Calculated properties

Formula	Case	Theory	Remark	Segregation energy from a substitutional site in bulk Ir (negative if bound) [eV]
F solute atom at the [001] symmetric tilt Σ5 (210) grain boundary in face-centred cubic Ir	solute at the most compressed Ir site of the GB, 1 atom per 0.83 nm²	DFT-r2SCAN	this method missed its lab check	-0.51